First-principles data

r2SCAN-D4/SMD//B3LYP-D4 gives the aqueous cleavage of the Sn-O bond of Sn(OH)3-OSn(OH)3 (a cluster model of SnO2) by OH⁻ (1 further explicit water, etchant at 1 mol/L, hydrolysis) (remark: this method missed its lab check; includes the metal's uptake of water; the metal may hold too few waters; with so few waters the separated reactants lie too high, so the etchant seems too reactive; forms with a further bridge, which can be much lower, were left out) a reactant-complex free energy at 25 °C, referenced to the free reactants of -142.3 kJ/mol, an activation free energy ΔG‡ for breaking the Sn-O bond at 25 °C (referenced to infinitely separated reactants) of -98.3 kJ/mol and a Gibbs free energy change from the separated reactants to the product complex at 25 °C of -102.2 kJ/mol.

LC-ωPBE-D3(BJ)/SMD//B3LYP-D4 gives the aqueous cleavage of the Si-O bond of SiF3-OSiH3 (a cluster model of SiO2) by water (helped by H2SO4) (3 further explicit waters, etchant at 1 mol/L, its parts already together, associative path) (remark: this method missed its lab check; in ωB97M-V/SMD it lies below a neighboring minimum, so is no barrier from that side) a Gibbs free energy of the second transition state (H transfer) relative to the separated reactants at 25 °C of 29.3 kJ/mol.

RPBE-D3//r2SCAN+rVV10 predicts that AlMe2Cl adsorbed on bare β-Si3N4(0001) (coverage 0.67 per nm², intact) (remark: not checked against measurements; counts from the monomer, though the vapour can be largely dimers; the surface is metastable, as it has a lower form; at best metastable, as a reacted form is lower in r2SCAN+rVV10) has an E$_{ads}$ (negative for stable adsorption) of -3.54 eV.

LAK + Landauer transport gives the bcc Mo(110) / 7.2 N atoms per nm² / hcp Ru(0001) junction (listed from the bottom up, matched at 14:15 surface cells, strained by up to 1.4%, each crystal's close-packed rows turned from the last one's by 11°) (remark: the same calculation in r2SCAN missed its lab check on sharp joins of pure metals; an idealized interface) a resistance–area product (RA) of 1.25 fΩ m², an average probability that an electron coming from the lower Mo is reflected of 55.8 %, a mean electron reflectivity seen from the upper Ru of 70.0 % and a G/A (Landauer) of 0.5029 ×10¹⁵ S/m².

r2SCAN + T-matrix and Boltzmann transport gives Ge replacing In in ZnInGaO$_{4}$ (R3m) (ordered structure, +1 charge state, defect concentration 1×10²⁰ cm⁻³, electron-phonon scattering neglected) (remark: this method missed its lab check on dopants that give free carriers; the defect's scattering is probably a little low; the real, disordered material conducts heat much less well) a mean phonon-defect scattering rate at 0.5 THz (force-constant perturbation only) of 0.0055 ns⁻¹, a mean phonon-defect scattering rate at 1 THz (force-constant perturbation only) of 0.076 ns⁻¹, a mean phonon-defect scattering rate at 1.5 THz (force-constant perturbation only) of 0.36 ns⁻¹, a mean phonon-defect scattering rate at 2 THz (force-constant perturbation only) of 1.1 ns⁻¹, a mean phonon-defect scattering rate at 3 THz (force-constant perturbation only) of 33 ns⁻¹ and a mean phonon-defect scattering rate at 4 THz (force-constant perturbation only) of 33 ns⁻¹.

r2SCAN gives Ar bound to the Al vacancy in RuAl (Pm$\bar{3}$m) (Ar next to 7 Al and 7 Ru, one Ru atom moved from its own site to a site of Al, including the vacancy's formation, Ar taken from Ar gas, removed Al referred to the pure element) (remark: not checked against measurements) an energy of solution ΔE$_{sol}$ (ZPE not included) of 9.71 eV and an E$_{sol}$ (with ZPE) of 9.74 eV.

binary-encounter-Bethe (BEB) theory on Hartree-Fock orbitals with an ωB97M-V threshold gives gaseous BaI2 (name: barium diiodide) (remark: not checked against measurements; too low, as an outer core shell is left out) a k$_{iz}$ (Maxwellian, T$_{e}$ = 2 eV) of 2e-15 m³/s, a k$_{iz}$ (Maxwellian, T$_{e}$ = 3 eV) of 1.1e-14 m³/s, a k$_{iz}$ (Maxwellian, T$_{e}$ = 5 eV) of 5.2e-14 m³/s and a k$_{iz}$ (Maxwellian, T$_{e}$ = 10 eV) of 1.9e-13 m³/s.

r2SCAN+rVV10//rev-vdW-DF2 gives the reaction Ni(CH2CHCH)* → Ni* + CH2CHCH* on Ni-terminated δ-Ni2Si(100) (axes b < a < c) (remark: the same calculation in rev-vdW-DF2 missed its lab check; the saddle has no imaginary mode on a rigid slab) a reaction barrier measured from the adsorbed reactant of 0.54 eV.

transition-state theory on optB88-vdW//r2SCAN+rVV10 gives the reaction [C5H14NSi]* + Hf(NMe2)4 → NMe2* + [C5H14NSi]Hf(NMe2)3* (Hf(NMe2)4 = tetrakis(dimethylamido)hafnium) at a full inhibitor layer of (dimethylamino)trimethylsilane (bound by SiMe3(NMe2) → SiC5H14N* + ½ H2; 1.8 per nm²) on bare Pt(111) slab (cell footprint 1.67 nm², gas pressure set to 10 Pa) (remark: not checked against measurements; with estimated vibrations) a log k (base 10, k in s⁻¹) for the surface reaction from the adsorbed state at 250 °C of -6.3.

scalar-relativistic r2SCAN gives a two-atom system of uncharged Cr and Ba in free space (lowest of the calculated electronic states) an excitation energy from the lowest to the next electron configuration found at 1.5 Å of 0.63 eV, an excitation energy from the lowest to the next electron configuration found at 1.6 Å of 0.72 eV, an excitation energy from the lowest to the next electron configuration found at 1.8 Å of 0.07 eV, an excitation energy from the lowest to the next electron configuration found at 2 Å of 0.37 eV, an excitation energy from the lowest to the next electron configuration found at 2.2 Å of 0.58 eV and an excitation energy from the lowest to the next electron configuration found at 2.4 Å of 0.44 eV.

r2SCAN+SOC + Boltzmann transport with a constant relaxation time gives LuPd2Si2 (I4/mmm) (r2SCAN structure) (remark: the same calculation in r2SCAN missed its lab check on Hall coefficients for a constant mean free path) an ordinary low-field Hall coefficient R$_{H}$ for B ∥ a at 295 K (negative for electrons) of 0.919 ×10⁻¹⁰ m³/C, a low-field ordinary Hall coefficient R$_{H}$ at 295 K for B ∥ c of -0.851 ×10⁻¹⁰ m³/C and a direction-averaged initial slope dρ_H/dB of the ordinary Hall resistivity at 295 K (negative if electron-like) of 0.329 ×10⁻¹⁰ m³/C.

CCSD(T)//PBE0-D3(BJ) gives the gas-phase reaction Ga(NH2) → Ga + NH2 (remark: not checked against measurements) a bond-breaking enthalpy at 298 K of 357.8 kJ/mol.